Calculated properties

1. GeC [Cmc2₁]: PBEsol (remark: doubtful) CBM effective mass 0.39 m_e
2. Cs₄Pb₃GeSb₄ [Cm]: PBEsol (remark: doubtful: the gap is so narrow that the bands may be inverted) CBM effective mass 0.30 m_e
3. Rb₂NaAs [P6₃/mmc]: r²SCAN CBM effective mass 0.14 m_e
4. Ba3SrCu2As2O2 [Pm]: PBEsol (remark: doubtful) CBM effective mass 0.89 m_e
5. Li₂BrI [Cm]: PBEsol CBM effective mass 0.37 m_e
6. RbCl2F [P4/mmm]: r²SCAN CBM effective mass 0.55 m_e
7. RbScO₂ [I4̄2d]: LDA CBM effective mass 0.45 m_e
8. Mg₂HgSe₃ [Cc]: mBJ CBM effective mass 0.26 m_e
9. MgSi₂O₅ [Cmcm]: MS0 CBM effective mass 0.45 m_e
10. LiBeAs [P63mc]: PBEsol+D3(BJ) CBM effective mass 0.34 m_e
11. YGaCu₂O₄ [Imm2]: r²SCAN CBM effective mass 0.64 m_e
12. In2Al5GaB2P10 [Cm]: r²SCAN CBM effective mass 0.19 m_e
13. InAl₄PAs₄ [Cm]: r²SCAN (remark: doubtful) CBM effective mass 0.34 m_e
14. NaAcPb₂SeS₃ [Imm2]: r²SCAN CBM effective mass 0.27 m_e
15. Cs₃RbPb₄Br₁₂ [Im3̄m]: mTASK CBM effective mass 0.25 m_e
16. Pb4CdSeSTe3 [Cm]: PBEsol (remark: doubtful: the gap is so narrow that the bands may be inverted) CBM effective mass 0.15 m_e